Calculated properties

clean Ru(0001) compared with amorphous SiO2 with an OH density of 4.1 nm⁻², initial uptake of pentakis(dimethylamido)tantalum after the inhibitor (dimethylamino)trimethylsilane (100 Pa; a layer with a one-molecule gap in each cell wherever it stays), P_prec = 10 Pa; transition-state theory on r²SCAN+rVV10 (no better than guessing on published processes) (remark: this method missed its lab check on sticking probabilities; first steps on ideal surfaces, not a film's selectivity; one patch of a glass that a learned potential made; the slab has a lower form; this approach missed its lab check on selectivity; uptake on Ru(0001) may be too high; uptake on SiO2 may be too high); log10 uptake rate on Ru(0001) minus log10 uptake rate on SiO2 at 250 °C: 6.2